DFT results

Crystal  Case  Functional  Remark  Atoms-in-molecules (AIM) charge on O in the ground state [e]  Bader charge of O with the core hole (hole charge included) [e]
SiO2(101) (α-cristobalite, single SiOH: 4.9 nm⁻²)  surface O atom (bonded to H and Si, and to Mn of the adsorbate; level with the adsorbate-free surface's top heavy atom) beside the adsorbed product of the step O-Mn(EtCp)* + H2S → O-Mn(SH)* + EtCpH (earlier: Mn(EtCp)2 binds at O-H and loses EtCp as EtCpH), coverage 0.61 × 10¹⁴ cm⁻²  r2SCAN on r2SCAN+rVV10 geometries  the product may have lower forms  -1.49  -0.91
clean amorphous Al2O3  surface O atom (bonded to 3 Al; 3.2 Å below the adsorbate-free surface's top heavy atom) beside reacted EtOH (split into C2H5O (on Al) and H (on O)), coverage 0.90 × 10¹⁴ cm⁻²  r2SCAN on r2SCAN+rVV10 geometries  one small patch, and a learned potential made the glass; other products may be lower  -1.68  -0.97